First-principles data

| compound | space group | functional | remark | enthalpy of mixing ΔH_mix from the Fm-3m end members AlN and InN [meV atom⁻¹] |
|---|---|---|---|---|
| tetragonal ordered Al0.5In0.5N | P4/mmm | r²SCAN+D3(BJ) | doubtful: it includes the strain energy of another functional's geometry | 328.7 |